Calculated properties

| Compound | Symmetry | System | Functional | Result |
|---|---|---|---|---|
| magnesium beryllium hafnium sulfide (MgBeHfS4) | Pnma, No. 62 | lithium-for-beryllium substitution | derived from HSE06, and from the study of a defect (r²SCAN, against HSE06's band edges) | depth of the dopant acceptor level from the nearest band edge 0.44 eV |
| HT-TiPtGe | - | - | r²SCAN | volume 16 Å^3/atom |